Computed values

kesterite CuAgZnSnS$_{4}$
functional: revTPSS
remark: doubtful: it includes the strain energy of another functional's geometry
mixing enthalpy with respect to I$\bar{4}$2m Cu$_{2}$ZnSnS$_{4}$ and I$\bar{4}$2m Ag$_{2}$ZnSnS$_{4}$: 4.778 meV per atom